Q: What does r²SCAN give for a random alloy of LuNb0.5Ta0.5O4 [C2/c]?
A: The average Nb–O nearest-neighbor distance is 1.89 Å and the average Ta–O nearest-neighbor distance is 1.90 Å.